Calculated properties

| Formula | Space group | System | Theory | Result |
|---|---|---|---|---|
| cubic perovskite SrSiO3 | - | -1.5% biaxial strain parallel to (001), zero out-of-plane strain | rSCAN | electron band mass 0.35 m₀ |
| Pb2Cd4Se3Te3 | Cm | at 3 GPa | GW (G0W0@r²SCAN) | calculated direct gap Eg,dir 1.824 eV |